Calculated properties

When neutral Ba on the Sr site (next to 6 Ba and 6 Sr) in Ba2Sr7 in P-31m (Ba-rich case, periodic cell with 27 atoms) is calculated with HSE06 (remark: doubtful: it includes the strain energy of another functional's geometry), the formation energy is 0.07 eV.